{"compound": "Sc4Zr5 intermetallic", "space_group": "#166", "system": "(11-20) surface", "method": "r²SCAN", "E_surf [J m⁻²]": 1.5}
{"compound": "Co4Cr2O9", "space_group": "Pbcn", "system": "(100) surface", "method": "r²SCAN", "E_surf [J m⁻²]": 1.5}
{"compound": "Al3Te5 (aluminum telluride)", "space_group": "#14", "system": "(201) surface", "method": "r²SCAN", "remark": "perhaps lowered by a distortion", "E_surf [J m⁻²]": 0.3}
{"compound": "BeZnSnGeAs4", "space_group": "I-4", "system": "(211) surface", "method": "r²SCAN", "E_surf [J m⁻²]": 0.8}
{"compound": "Re4PS8Br2", "space_group": "P-1", "system": "(001) surface", "method": "r²SCAN+rVV10", "E_surf [J m⁻²]": 0.2}
{"compound": "HgZnGeS4", "space_group": "I-4", "system": "(103) surface", "method": "r²SCAN", "remark": "may be polar", "E_surf [J m⁻²]": 0.5}
{"compound": "PbIn2S4 (lead indium sulfide)", "space_group": "#62", "system": "(201) surface", "method": "r²SCAN", "E_surf [J m⁻²]": 0.5}
{"compound": "SrIrO4 (strontium iridium oxide)", "space_group": "#8", "system": "(110) surface", "method": "r²SCAN", "E_surf [J m⁻²]": 0.3}